Calculated properties

| compound | system | method | remark | result |
|---|---|---|---|---|
| F-covered Ir(100) at a coverage of 13.6 F atoms/nm², starting from the clean surface | reaction F(g) → F(surface), simulation cell with a 1.18 nm² cross-section parallel to the surface | r2SCAN+rVV10 | this method missed its lab check | mean reaction energy (from zero up to this coverage) -3.58 eV |
| excess Ge atom in non-crystalline Ti35Al15N50 | relaxation started from the biggest holes in the network, averaged over sites | DFT-r2SCAN | this method missed its lab check; a learned potential made the glass; single hops understate the barrier to diffusion | barrier of the easiest single hop 1.87 eV; solution energy at the easiest hop's saddle (against bulk Ge) 3.33 eV |
| excess Mn atom in non-crystalline HfO2 | lowest-energy site per supercell, averaged over supercells | DD-PBE0 on r2SCAN geometries | not checked against measurements; a learned potential made the glass | transition level above valence band (+4/+3) 1.16 eV; transition level above valence band (+3/+2) 2.27 eV |
| an O vacancy near the interface of orthorhombic Hf0.5Zr0.5O2(100) on amorphous Al2O3 | 5.1 Å into the amorphous Al2O3 from interface 2, at a site bonded to 3 Al | DFT-HSE06 | one site in one model | net spin moment (charge state +1) 1 μB; shortest distance across the vacancy, Al-Al (charge state +1) 3.20 Å; largest Hirshfeld spin of one atom, on Al (charge state +1) 0.45 μB |